Computed values

formula	symmetry	system	theory	remark	result
RuRbTe2	C2/c, No. 15	at p = 1.5 GPa	GGA-PBEsol	-	D(E) averaged from about 0.2 eV below to about 0.2 eV above EF 0.610 states/eV per atom
ZrWSTe3	P3m1, No. 156	-	r²SCAN+rVV10	doubtful	D(E) averaged from about 0.2 eV below to about 0.2 eV above EF 0.332 states/eV per atom
Fe5Si	P-62m, No. 189	-	OFR2	-	D(E) averaged from about 0.2 eV below to about 0.2 eV above EF 1.089 states/eV per atom; DOS spin polarization near EF 33.78 %; largest atomic spin magnetic moment 1.204 Bohr magnetons
Mo5Ta3	P4/mmm, No. 123	-	r²SCAN+SOC	-	D(E) averaged from about 0.2 eV below to about 0.2 eV above EF 0.475 states/eV per atom
Mn2N	P-31m, No. 162	-	r²SCAN	-	D(E) averaged from about 0.2 eV below to about 0.2 eV above EF 0.399 states/eV per atom; DOS spin polarization near EF -5.46 %; Voigt–Reuss–Hill shear modulus 118.9 GPa; E_Hill 300.8 GPa; elastic stiffness coefficient c11 362.8 GPa; elastic stiffness coefficient c12 134.6 GPa
HfMnIrRh	F-43m	-	PBEsol+SOC	-	D(E) averaged from about 0.2 eV below to about 0.2 eV above EF 0.336 states/eV per atom; largest atomic spin magnetic moment 3.812 Bohr magnetons; maximum magnitude of the site-projected orbital moment 0.042 Bohr magnetons
SnTiS2Se2	C2/m, No. 12	+1.6% equibiaxial strain in (100)	r²SCAN-L	-	D(E) averaged from about 0.2 eV below to about 0.2 eV above EF 0.217 states/eV per atom
SnGa3Zn4Sr2	P-4m2, No. 115	at p = 4 GPa	TPSS	-	D(E) averaged from about 0.2 eV below to about 0.2 eV above EF 0.326 states/eV per atom
CdSiN2	P-6m2, No. 187	in the unit cell of ZnSiN2	r²SCAN+rVV10	-	D(E) averaged from about 0.2 eV below to about 0.2 eV above EF 0.336 states/eV per atom; Fermi velocity averaged over the Fermi surface 5.834 10⁵ m/s
CoFe7	R-3m, No. 166	-	PBEsol+SOC	-	D(E) averaged from about 0.2 eV below to about 0.2 eV above EF 0.880 states/eV per atom; largest atomic spin magnetic moment 2.401 Bohr magnetons; maximum magnitude of the site-projected orbital moment 0.073 Bohr magnetons
AuPtSb2	P-3m1, No. 164	-	WC	-	D(E) averaged from about 0.2 eV below to about 0.2 eV above EF 0.431 states/eV per atom; Fermi velocity averaged over the Fermi surface 6.756 10⁵ m/s
BiInS2	C2/m, No. 12	-	r²SCAN-L	-	D(E) averaged from about 0.2 eV below to about 0.2 eV above EF 0.143 states/eV per atom
HgPbTe2	C2/m, No. 12	-	AM05	-	D(E) averaged from about 0.2 eV below to about 0.2 eV above EF 0.329 states/eV per atom
L12 Ni3Sn	Pm-3m	+2.4% uniaxial strain along [001]	LDA	doubtful: the average over energy may be far from the value at the Fermi level itself, and can even change the other way	D(E) averaged from about 0.2 eV below to about 0.2 eV above EF 0.698 states/eV per atom
trigonal BaSi2	-	ε_[1-100] = -2%, uniaxial	LAK	-	D(E) averaged from about 0.2 eV below to about 0.2 eV above EF 0.245 states/eV per atom; Fermi velocity averaged over the Fermi surface 5.746 10⁵ m/s
ZnLu2Ge2	Immm, No. 71	-	HSE06	-	D(E) averaged from about 0.2 eV below to about 0.2 eV above EF 0.506 states/eV per atom; Voigt–Reuss–Hill shear modulus 50.83 GPa; E_Hill 126.7 GPa; Poisson's ratio νH in the Hill approximation 0.246; speed of sound (longitudinal, polycrystalline) 4.053 km/s; transverse wave speed cT in a polycrystalline solid 2.351 km/s
CrTiP	P-62m, No. 189	+0.8% equibiaxial strain in (0001)	r²SCAN	-	D(E) averaged from about 0.2 eV below to about 0.2 eV above EF 0.504 states/eV per atom; strain energy per atom 2.121 meV per atom; average in-plane stress (σxx + σyy)/2 (tensile > 0) 3.415 GPa
SnGaYSi	P4/mmm, No. 123	-	HISS	-	D(E) averaged from about 0.2 eV below to about 0.2 eV above EF 0.281 states/eV per atom
Mo2TaSe2Te4	P3m1, No. 156	-	rVV10	-	D(E) averaged from about 0.2 eV below to about 0.2 eV above EF 0.495 states/eV per atom
NiCoP	P4/nmm, No. 129	-3% equibiaxial strain in (100)	WC	doubtful: the average over energy may be far from the value at the Fermi level itself, and can even change the other way	D(E) averaged from about 0.2 eV below to about 0.2 eV above EF 0.216 states/eV per atom
Fe2YGe2	I4/mmm, No. 139	in the unit cell of YPt2Ge2	MGGAC	-	D(E) averaged from about 0.2 eV below to about 0.2 eV above EF 0.710 states/eV per atom; DOS spin polarization near EF -55.67 %; largest atomic spin magnetic moment 2.902 Bohr magnetons
AuPt2NiSc4	R-3m, No. 166	-	r²SCAN	-	D(E) averaged from about 0.2 eV below to about 0.2 eV above EF 0.592 states/eV per atom
PtY3	Cmcm, No. 63	at p = 6 GPa	SG4	-	D(E) averaged from about 0.2 eV below to about 0.2 eV above EF 1.103 states/eV per atom
Mo5Nb	P-3m1, No. 164	-	HSE06	-	D(E) averaged from about 0.2 eV below to about 0.2 eV above EF 0.448 states/eV per atom
PtVMoS6	Cm	at 1 GPa	r²SCAN+rVV10	-	D(E) averaged from about 0.2 eV below to about 0.2 eV above EF 0.335 states/eV per atom
Al2NiNd	Cmcm, No. 63	ε_[001] = +2%, uniaxial	BEEF-vdW	-	D(E) averaged from about 0.2 eV below to about 0.2 eV above EF 1.113 states/eV per atom; DOS spin polarization near EF 51.02 %; largest atomic spin magnetic moment 3.227 Bohr magnetons
Cu2Ni	P-3m1, No. 164	-	HSE06	-	D(E) averaged from about 0.2 eV below to about 0.2 eV above EF 0.332 states/eV per atom; Fermi velocity averaged over the Fermi surface 8.936 10⁵ m/s
Ni4IrCo3	P4/mmm, No. 123	-	GGA-PBEsol	-	D(E) averaged from about 0.2 eV below to about 0.2 eV above EF 1.351 states/eV per atom; DOS spin polarization near EF -59.36 %; largest atomic spin magnetic moment 1.710 Bohr magnetons
WRb2Br2I4	I4/mmm, No. 139	-	TASK	doubtful: a missing or small moment may come from starting with too little spin, or none	D(E) averaged from about 0.2 eV below to about 0.2 eV above EF 0.878 states/eV per atom
W6PtAl	P4/mmm	on the lattice of W6PtNi	mTASK	-	D(E) averaged from about 0.2 eV below to about 0.2 eV above EF 0.497 states/eV per atom
TiK2N2	P-3m1, No. 164	+1.2% equibiaxial strain in (0001)	r²SCAN	-	D(E) averaged from about 0.2 eV below to about 0.2 eV above EF 0.471 states/eV per atom; strain energy per atom 2.937 meV per atom; average in-plane stress (σxx + σyy)/2 (tensile > 0) 2.113 GPa
D022 Al3V	I4/mmm, No. 139	+1% equibiaxial strain in (110)	GGA-PBEsol	-	D(E) averaged from about 0.2 eV below to about 0.2 eV above EF 0.257 states/eV per atom; Fermi velocity averaged over the Fermi surface 1.996 10⁵ m/s; strain energy per atom 2.849 meV per atom; average in-plane stress (σxx + σyy)/2 (tensile > 0) 3.170 GPa